- MgZn2S3 (space group No. 119), at a pressure of 1 GPa: PBEsol+D3 theoretical smallest valence-to-conduction band gap at the same k-point 2.544 eV
- BaO (space group F-43m): GW (G₀W₀@PBEsol) theoretical smallest valence-to-conduction band gap at the same k-point 4.852 eV; vs experimental value: BaO (NaCl type, Fm-3m): smallest direct gap 3.98 eV (single crystal, 2 K, direct gap at X point)